Simulation summary

the surface reaction CH₃OH_ads → CH₃O_ads + H_ads on Mo(110) with 6.2 × 10¹⁴ cm⁻² of preadsorbed Br (1.12 nm² cell) was studied in r²SCAN+rVV10//rev-vdW-DF2 (remark: the same calculation in rev-vdW-DF2 missed its lab check on clean surfaces' barriers; any barrier to entering the layer is left out), where its apparent activation barrier, referenced to the gas-phase reactant equals -0.47 eV.

the reaction Rh(cod)(Cp)* → Rh(cyclo[CCHCHCHCH])(cod)* + H* on Rh(111) (cod: 1,5-cyclooctadiene) was studied in RPBE//rev-vdW-DF2, where its apparent activation barrier, referenced to the gas-phase reactant equals 0.83 eV.

Within rev-vdW-DF2, SiH₃N(C(CH₃)(NCH₃))(CH₃)* → Me-amd* + SiH₃* on the Ru(10-11) surface (Me-amd: N,N'-dimethylacetamidinate) (remark: this method missed its lab check; it probably has a faster way to split; only an estimate, as no saddle converged; a reactant or product has no intact minimum) is found to have an apparent activation barrier, referenced to the gas-phase reactant of -0.55 eV.

Within rev-vdW-DF2, the reaction N2H4* → NH2NH* + H* on Ir(111) precovered with 3.9 NH per nm² (1.03 nm² cell) (remark: this method missed its lab check on clean surfaces' barriers; the layer has a lower arrangement that the search missed; the search may have missed a lower arrangement of the layer; any barrier to entering the layer is left out) is found to have an apparent activation barrier, referenced to the gas-phase reactant of -0.53 eV.